Within r2SCAN+rVV10, MoCl5 adsorbed on a full inhibitor layer of pivalic acid (bound by tBuCOOH + OH* → C5H9O2* + H2O; 2.8 per nm²), less one molecule per cell, on a-SiO₂ (4.1 OH/nm²) (1.45 nm² periodic slab model) (remark: one patch of a glass that a learned potential made; the slab has a lower form) is found to have a closest Cl···H contact, Cl of the molecule to H of the surface of 2.19 Å, a closest approach of the molecule's Mo to any inhibitor O atom of 2.13 Å, a Mo height of the precursor above the pristine layer's top heavy atom of -1.3 Å and a sum of the Bader net atomic charges over the adsorbed molecule of -0.09 e.